Simulation summary

ZrSe3 in P21/m, -1.5% biaxial strain in the (001) plane by GFN1-xTB (tight binding) → electronic density of states near the Fermi level (within about 0.2 eV) 0.087 states/eV per atom, strain energy E_s 4.058 meV per atom, mean biaxial stress (tension positive) -1.874 GPa
Zr2Ti2GeSi in P4mm, -1% biaxial strain in the (001) plane by AM05 → electronic density of states near the Fermi level (within about 0.2 eV) 0.832 states/eV per atom, strain energy E_s 3.076 meV per atom, mean biaxial stress (tension positive) -2.929 GPa
CoIrNb in P6₃/mmc, at 4 GPa by TM → electronic density of states near the Fermi level (within about 0.2 eV) 0.758 states/eV per atom
NiTa in P4/mmm by rMS-RPBEl → electronic density of states near the Fermi level (within about 0.2 eV) 0.929 states/eV per atom, avg. Fermi velocity v_F 4.648 10⁵ m/s
β-AuTi₃ by DFT-HSE06 → electronic density of states near the Fermi level (within about 0.2 eV) 0.510 states/eV per atom
SnNbBa₂O₆ in P4/mmm by DFT (LDA) → electronic density of states near the Fermi level (within about 0.2 eV) 0.346 states/eV per atom
K₂Rb₃CsAs₂ in P3m1, -2% uniaxial strain along [0001] by rev-vdW-DF2 → electronic density of states near the Fermi level (within about 0.2 eV) 0.678 states/eV per atom
NiZrSi in P4/nmm by DFT-HSE06 → electronic density of states near the Fermi level (within about 0.2 eV) 0.383 states/eV per atom
CrB-type CoY by r2SCAN+rVV10 → electronic density of states near the Fermi level (within about 0.2 eV) 0.966 states/eV per atom, avg. Fermi velocity v_F 1.810 10⁵ m/s
Ni₄ScSb in F4̄3m by r2SCAN+rVV10 (remark: doubtful: the average over energy may be far from the value at the Fermi level itself, and can even change the other way) → electronic density of states near the Fermi level (within about 0.2 eV) 0.931 states/eV per atom
BaIn2 in Imma, +0.75% biaxial strain in the (001) plane by DFT (LDA) → electronic density of states near the Fermi level (within about 0.2 eV) 0.231 states/eV per atom
AlB₂ in P6/mmm, +2.4% uniaxial strain along [11-20] by DFT (LDA) → electronic density of states near the Fermi level (within about 0.2 eV) 0.122 states/eV per atom, strain energy E_s 8.138 meV per atom, uniaxial stress (tension positive) 12.71 GPa
SnCu₂ in P4/nmm by r2SCAN+SOC → electronic density of states near the Fermi level (within about 0.2 eV) 0.310 states/eV per atom
GaZr₂Sb₃ in P4̄m2, +1.2% shear strain between [100] and [001] by TPSS → electronic density of states near the Fermi level (within about 0.2 eV) 0.369 states/eV per atom
MgZnPt₂Sr in I4̄m2 by DFT (LDA) → electronic density of states near the Fermi level (within about 0.2 eV) 0.354 states/eV per atom
Zn₄AuTa in P6/mmm by DFT-PBEsol → electronic density of states near the Fermi level (within about 0.2 eV) 0.388 states/eV per atom, G_VRH 47.96 GPa, modulus of elasticity (Hill average) 128.9 GPa, elastic constant C11 233.3 GPa, elastic constant C12 93.37 GPa, elastic constant C13 87.41 GPa